PBE0-D3(BJ)//ωB97X-D3(BJ) predicts that the polar dissociation of an isolated SiH4 molecule to SiH3⁺ and H⁻ by electron impact (remark: not checked against measurements) has a minimum energy thermochemically required for the reaction at 0 K of 11.34 eV. r2SCAN+rVV10 gives a (111)-cut slab of cubic HfO2 (P-43m) with 5 cationic layers and vacuum on both sides (O → NH substitution, 2 per 44 Å² on each side) (remark: not checked against measurements; the film left that phase as it relaxed, and what it became depends on the search; sensitive to the arrangement of H) an ECoN in cation layer 1 (numbered from the side with the higher vacuum level) of 5.8, an ECoN in cation layer 2 (numbered from the side with the higher vacuum level) of 6.7, an ECoN in cation layer 3 (numbered from the side with the higher vacuum level) of 6.7, an ECoN in cation layer 4 (numbered from the side with the higher vacuum level) of 6.7 and an ECoN in cation layer 5 (numbered from the side with the higher vacuum level) of 5.8. B2GP-PLYP-D3(BJ)//ωB97X-D3(BJ) gives the gas-phase dissociative ionization e⁻ + CrO2Cl → CrOCl + O⁺ + 2 e⁻ (remark: not checked against measurements; the double hybrid and the other functionals disagree; spin-contaminated) a minimum energy thermochemically required for the reaction at 0 K of 17.34 eV. LAK on r2SCAN geometries gives a Zn atom (bonded to 4 O and 1 H; to 4 O without the defect; 2.23 Å from the defect) at interstitial H (charge -1; as H on metal; nearest metals Zn at 1.6 Å, Zn at 1.7 Å, Zn at 2.2 Å, Zn at 2.8 Å and Zn at 3.2 Å) in amorphous Ga-Zn oxide (Ga:Zn = 1:5) (remark: such values missed their lab check; a learned potential made the glass; usually not the lowest form at this charge; includes a lasting rearrangement of the glass) a ⁶⁷Zn quadrupolar coupling constant C_Q of -25.4 MHz.